DFT results

At the RPBE//rev-vdW-DF2 level, the elementary step HI_ad → H_ad + I_ad on the Ru(0001) surface in the presence of 2.0 coadsorbed CH₂CHCHCH₂ per nm² (1.02 nm² surface supercell) (remark: the clean surface's value is doubtful) shows a change in transition-state energy from the clean surface, with both energies relative to the gas of 0.51 eV.